First-principles data

Task: estimate the r2SCAN result for trigonal lanthanum oxide (La2O3) (P-3m1, #164) (A-type structure, in shear on (0001) along [-12-10], other stresses relaxed) (remark: the structure may change to another form before the highest stress; the indices depend on the axes' setting, which may be turned 180° about c from the usual one).
Answer: bond distance r_La–O (bond with the largest elongation, shear strain 24.5%) 3.630 Å, bond distance r_La–O (bond with the largest elongation, shear strain 28%) 3.766 Å, bond distance r_La–O (bond with the largest elongation, shear strain 31.5%) 3.892 Å, bond distance r_La–O (bond with the largest elongation, shear strain 35%) 4.005 Å, bond distance r_La–O (bond with the largest elongation, shear strain 38.5%) 4.108 Å and bond distance r_La–O (bond with the largest elongation, shear strain 42%) 4.198 Å